crystal & space group & system & method & remark & result & experiment \\
\hline
ordered Zr$_{1.5}$Ti$_{0.5}$N & Pm, no. 6 & +2.4% biaxial (010) strain at constant perpendicular cell length & PBEsol & - & density of states within about 0.4 eV of the Fermi level 0.551 states/eV per atom; energy relative to the unstrained cell 22.11 meV/atom; mean in-plane stress, positive in tension 9.534 GPa & - \\
W2SeTe3 & Pm & +3% uniaxial strain along [010] & r2SCAN+D3(BJ) & - & density of states within about 0.4 eV of the Fermi level 0.231 states/eV per atom; energy relative to the unstrained cell 8.111 meV/atom; uniaxial stress, positive in tension 3.440 GPa & - \\
Sb & P6$_3$/mmc, no. 194 & - & PBE+D3(BJ) & - & density of states within about 0.4 eV of the Fermi level 0.650 states/eV per atom & - \\
Pd$_3$NiSi$_8$ & Pmmm, no. 47 & in the Co$_3$NiSi$_8$ lattice & LDA (VWN) & doubtful: the average over energy may be far from the value at the Fermi level itself, and can even change the other way & density of states within about 0.4 eV of the Fermi level 0.268 states/eV per atom & - \\
TiRu$_3$O$_8$ & Immm, no. 71 & - & revPBE & - & density of states within about 0.4 eV of the Fermi level 0.659 states/eV per atom & - \\
VCo$_2$NiSi$_2$ & Pmc2$_1$, no. 26 & (001)-plane biaxial strain: +2.4% & LDA & - & density of states within about 0.4 eV of the Fermi level 0.990 states/eV per atom; spin polarisation near the Fermi level 13.40 %; largest spin moment on one atom 1.081 μB & - \\
Ta$_3$Co$_8$Al & R3m, no. 160 & at a pressure of 15 GPa & PBE & - & density of states within about 0.4 eV of the Fermi level 1.259 states/eV per atom; spin polarisation near the Fermi level -12.59 %; largest spin moment on one atom 0.313 μB & - \\
Mo$_3$ReTe$_8$ & Pmm2, no. 25 & - & PBEsol & - & density of states within about 0.4 eV of the Fermi level 0.237 states/eV per atom & - \\
Nb$_2$VN$_3$ & P$\bar{6}$m2, no. 187 & (0001)-plane biaxial strain: +3.6% & optB88-vdW & - & density of states within about 0.4 eV of the Fermi level 0.270 states/eV per atom & - \\
Al$_6$N$_3$P$_2$As & P3m1, no. 156 & in the Ga$_6$N$_3$P$_2$As lattice & PBEsol & - & density of states within about 0.4 eV of the Fermi level 0.069 states/eV per atom & - \\
CrN & I4/mmm, no. 139 & - & PBEsol & - & density of states within about 0.4 eV of the Fermi level 0.603 states/eV per atom; largest spin moment on one atom 2.164 μB & CrN (phase not stated): ordered moment 2.36 μB (for Cr, 4.2 K, low-temperature distorted phase, neutron diffraction) \\
Ag$_5$In & Pmm2, no. 25 & - & PBEsol & - & density of states within about 0.4 eV of the Fermi level 0.284 states/eV per atom & - \\
Zr$_2$SnMoTe$_8$ & P2/m, no. 10 & - & rVV10 & not the ground state & density of states within about 0.4 eV of the Fermi level 0.541 states/eV per atom; spin polarisation near the Fermi level 14.47 %; largest spin moment on one atom 0.729 μB & - \\
MnFePtNi$_5$ & Immm, no. 71 & - & AM05 & - & density of states within about 0.4 eV of the Fermi level 0.869 states/eV per atom; spin polarisation near the Fermi level -15.63 %; largest spin moment on one atom 3.128 μB & - \\
ReSeO$_6$ & P6/mmm, no. 191 & at a pressure of 1.5 GPa & LDA & doubtful & density of states within about 0.4 eV of the Fermi level 0.202 states/eV per atom & - \\
ordered NbS$_{0.5}$Se$_{1.5}$ & P$\bar{6}$m2, no. 187 & - & PBE & doubtful & density of states within about 0.4 eV of the Fermi level 0.718 states/eV per atom & - \\
HfZr$_2$NbO$_8$ & P$\bar{4}$m2, no. 115 & - & optB88-vdW & doubtful & density of states within about 0.4 eV of the Fermi level 0.253 states/eV per atom & - \\
YbC$_6$ & P6$_3$/mmc, no. 194 & (0001)-plane biaxial strain: -2.25% & PBEsol & doubtful & density of states within about 0.4 eV of the Fermi level 0.335 states/eV per atom; energy relative to the unstrained cell 27.11 meV/atom; mean in-plane stress, positive in tension -19.78 GPa & - \\
ZrRe$_2$O$_8$ & P$\bar{3}$m1, no. 164 & - & PBE & - & density of states within about 0.4 eV of the Fermi level 0.413 states/eV per atom & - \\
ordered WReSe$_{3.5}$Te$_{0.5}$ & P3m1, no. 156 & - & PBE+D3(BJ) & - & density of states within about 0.4 eV of the Fermi level 0.477 states/eV per atom; spin polarisation near the Fermi level 17.62 %; largest spin moment on one atom 0.394 μB & - \\
Ge$_2$Si$_4$C & Cm, no. 8 & -3% biaxial (010) strain at constant perpendicular cell length & r2SCAN & - & density of states within about 0.4 eV of the Fermi level 0.057 states/eV per atom & - \\
TaTi3Zn2Si2 & Cmcm & - & optB88-vdW & - & density of states within about 0.4 eV of the Fermi level 0.579 states/eV per atom & - \\
ordered W$_{0.25}$Mo$_{0.75}$C & P6$_3$/mmc, no. 194 & (0001)-plane biaxial strain: +2.4% & LDA & - & density of states within about 0.4 eV of the Fermi level 0.371 states/eV per atom; energy relative to the unstrained cell 25.04 meV/atom; mean in-plane stress, positive in tension 15.73 GPa & - \\
LaB$_{12}$Pb & P4/mmm, no. 123 & (001)-plane biaxial strain: +2% & PBE & - & density of states within about 0.4 eV of the Fermi level 0.088 states/eV per atom & - \\
VNbC2 & P4/mmm & - & LDA & - & density of states within about 0.4 eV of the Fermi level 0.524 states/eV per atom & - \\
spinel CuV$_2$S$_4$ & - & (110)-plane biaxial strain: -1% & r2SCAN & - & density of states within about 0.4 eV of the Fermi level 0.567 states/eV per atom; spin polarisation near the Fermi level 92.23 %; largest spin moment on one atom 1.554 μB & - \\
Ge$_3$Sb$_2$Se$_3$Te$_3$ & C2/m, no. 12 & - & r2SCAN & - & density of states within about 0.4 eV of the Fermi level 0.235 states/eV per atom & - \\
Mg$_6$CoNi$_2$ & P2, no. 3 & (001)-plane biaxial strain: +1% & PBEsol & - & density of states within about 0.4 eV of the Fermi level 0.661 states/eV per atom; spin polarisation near the Fermi level -25.19 %; largest spin moment on one atom 0.862 μB; energy relative to the unstrained cell 1.225 meV/atom; mean in-plane stress, positive in tension 1.126 GPa & - \\
Cu$_{12}$AlZnBi$_2$ & P$\bar{6}$m2, no. 187 & -0.8% [11$\bar{2}$0] uniaxial strain & PBEsol & - & density of states within about 0.4 eV of the Fermi level 0.316 states/eV per atom; energy relative to the unstrained cell 0.135 meV/atom; uniaxial stress, positive in tension -0.517 GPa & - \\
Mo$_3$AlC$_2$ MAX phase & - & (0001)-plane biaxial strain: +2.4% & AM05 & - & density of states within about 0.4 eV of the Fermi level 0.732 states/eV per atom & - \\
ordered PtGe$_{0.125}$Si$_{0.875}$ & Pm, no. 6 & (001)-plane biaxial strain: +2.4% & LAK & - & density of states within about 0.4 eV of the Fermi level 0.253 states/eV per atom & - \\
Ti2TaMoSe8 & Pmm2 & +1.2% biaxial strain in the (010) plane & LDA & - & density of states within about 0.4 eV of the Fermi level 0.547 states/eV per atom; energy relative to the unstrained cell 3.629 meV/atom; mean in-plane stress, positive in tension 2.331 GPa & - \\